Simulation summary

crystal, symmetry, theory, result
InGaPAs, "Pmm2, No. 25", r²SCAN, shear modulus (Hill average) 39.88 GPa; Young's modulus (Hill average) 100.8 GPa; Poisson's ratio (Hill average) 0.263; longitudinal speed of sound in a polycrystal 4.985 km/s; transverse speed of sound in a polycrystal 2.825 km/s; elastic Debye temperature 323.7 K
Mn2Fe2Co, "Cm, No. 8", MEAM (force field), shear modulus (Hill average) 52.98 GPa; Young's modulus (Hill average) 143.8 GPa; Poisson's ratio (Hill average) 0.357; longitudinal speed of sound in a polycrystal 5.490 km/s; transverse speed of sound in a polycrystal 2.592 km/s; elastic Debye temperature 381.3 K
Zn3CdO4, Pm-3m, GGA-PBE, shear modulus (Hill average) 54.16 GPa; Young's modulus (Hill average) 145.2 GPa; highest zone-centre vibration of the computed cell 507.8 cm⁻¹; Poisson's ratio (Hill average) 0.341; longitudinal speed of sound in a polycrystal 5.707 km/s; transverse speed of sound in a polycrystal 2.806 km/s
Hg4TeS3, P-43m, PET-OMat-S (machine-learned potential), shear modulus (Hill average) 14.70 GPa; Young's modulus (Hill average) 39.66 GPa; highest zone-centre vibration of the computed cell 224.6 cm⁻¹; energy of mixing from HgTe and HgS in the F-43m structure 20.16 meV/atom; Poisson's ratio (Hill average) 0.349; longitudinal speed of sound in a polycrystal 2.955 km/s
CoPtNi, "I4mm, No. 107", PET-OMat-S (machine-learned potential), shear modulus (Hill average) 97.44 GPa; Young's modulus (Hill average) 250.1 GPa; elastic constant C11 361.2 GPa; elastic constant C12 90.78 GPa; elastic constant C13 145.6 GPa; elastic constant C33 251.2 GPa
MoW2O9, "Cmmm, No. 65", GGA-PBEsol, shear modulus (Hill average) 113.8 GPa; Young's modulus (Hill average) 282.2 GPa; highest zone-centre vibration of the computed cell 960.4 cm⁻¹
Li6SbAs, Amm2, MACE-MPA-0 (machine-learned potential), shear modulus (Hill average) 27.91 GPa; Young's modulus (Hill average) 65.70 GPa; highest zone-centre vibration of the computed cell 437.3 cm⁻¹; energy of mixing from Li3Sb and Li3As in the P63/mmc structure 11.70 meV/atom
K2PbSiTe4, "C2/m, No. 12", PET-MAD-S 1.6 (machine-learned potential), shear modulus (Hill average) 13.11 GPa; Young's modulus (Hill average) 33.99 GPa
chalcopyrite AgGaTe2, -, GGA-PBEsol, shear modulus (Hill average) 18.12 GPa; Young's modulus (Hill average) 48.41 GPa; elastic constant C11 65.70 GPa; elastic constant C12 41.68 GPa; elastic constant C13 41.49 GPa; elastic constant C33 61.97 GPa
SnGe2S6, "C2, No. 5", MACE-MPA-0+D3(BJ) (machine-learned potential), shear modulus (Hill average) 14.75 GPa; Young's modulus (Hill average) 37.64 GPa; highest zone-centre vibration of the computed cell 367.8 cm⁻¹; Poisson's ratio (Hill average) 0.275; longitudinal speed of sound in a polycrystal 3.661 km/s; transverse speed of sound in a polycrystal 2.038 km/s
BaSrTiSnO6, Pmmm, MACE-MPA-0 (machine-learned potential), shear modulus (Hill average) 88.21 GPa; Young's modulus (Hill average) 220.9 GPa; highest zone-centre vibration of the computed cell 705.4 cm⁻¹; Poisson's ratio (Hill average) 0.252; longitudinal speed of sound in a polycrystal 6.642 km/s; transverse speed of sound in a polycrystal 3.823 km/s
PtPd2NiSi4, "Pm, No. 6", PET-OMat-S (machine-learned potential), shear modulus (Hill average) 58.23 GPa; Young's modulus (Hill average) 155.0 GPa; highest zone-centre vibration of the computed cell 404.4 cm⁻¹